Simulation summary

Within r2SCAN+rVV10, the reaction C8H20NSi* → CH2* + C7H18NSi* at a full inhibitor layer of butyl(dimethylamino)dimethylsilane (bound by SiMe2(nBu)(NMe2) → SiC8H20N* + ½ H2; 1.9 per nm²) on bare ruthenium(0001) (1.57 nm² cell) is found to have a dTS(Si–C) of the bond cleaved in the reaction of 2.02 Å, a lower bound on the saddle-point imaginary frequency of 112 cm-1 and a ΔE_ZPE‡ of -0.04 eV.
Within r2SCAN+rVV10, the reaction C3H9Si* → CH3* + C2H6Si* at a full inhibitor layer of chlorotrimethylsilane (bound by SiMe3Cl → SiC3H9* + Cl*; 2.0 per nm²) on bare molybdenum(110) (1.54 nm² cell) is found to have a dTS(Si–C) of the bond cleaved in the reaction of 2.27 Å, a lower bound on the saddle-point imaginary frequency of 237 cm-1 and a ΔE_ZPE‡ of -0.04 eV.
Within r2SCAN+rVV10, the reaction C8H20NSi* → CH2* + C7H18NSi* at a full inhibitor layer of butyl(dimethylamino)dimethylsilane (bound by SiMe2(nBu)(NMe2) → SiC8H20N* + ½ H2; 2.0 per nm²) on bare W(110) (1.48 nm² cell) is found to have a dTS(Si–C) of the bond cleaved in the reaction of 2.11 Å, a lower bound on the saddle-point imaginary frequency of 127 cm-1 and a ΔE_ZPE‡ of -0.03 eV.
Within r2SCAN+rVV10, the reaction 2 SiC4H11O3* → SiC4H12O3* + C4H9 + SiHO3* at a full inhibitor layer of butyltrihydroxysilane (bound by Si(nBu)(OH)3 → SiC4H11O3* + ½ H2; 5.6 per nm²) on bare TiN(100) (1.78 nm² cell) (remark: other bonds change too) is found to have a dTS(Si–C) of the bond cleaved in the reaction of 2.62 Å, a lower bound on the saddle-point imaginary frequency of 342 cm-1 and a ΔE_ZPE‡ of -0.10 eV.
The reaction C3H9Si* → CH3* + C2H6Si* at a full inhibitor layer of (dimethylamino)trimethylsilane (bound by SiMe3(NMe2) → SiC3H9* + C2H6N*; 1.3 per nm²) on bare C54-TiSi2(001) (1.57 nm² cell) was studied in r2SCAN+rVV10 (remark: the slab has a lower form), where its dTS(Si–C) of the bond cleaved in the reaction equals 2.81 Å, its lower bound on the saddle-point imaginary frequency equals 147 cm-1 and its ΔE_ZPE‡ equals -0.08 eV.